First-principles data

According to r2SCAN on HSE06 geometries, Ga_Si–Fe_i in elemental silicon (charge +1, spin 2, about Cs symmetry, nucleus: Si with 4 Si at 2.35 to 2.42 Å and 1 Fe at 2.46 Å, 2.46 Å from the atom with the most spin, mean of 2 alike) (remark: the isotropic part lacks core polarization) has a ²⁹Si isotropic hyperfine coupling constant of -0.26 MHz and an anisotropic ²⁹Si hyperfine constant b (A∥ = a + 2b) of 1.22 MHz.